DFT results

- hexagonal YNi<sub>2</sub>Zn [P6<sub>3</sub>/mmc, no. 194]: LDA electronic DOS in a window of about ±0.2 eV centered on the Fermi energy 0.550 states/eV per atom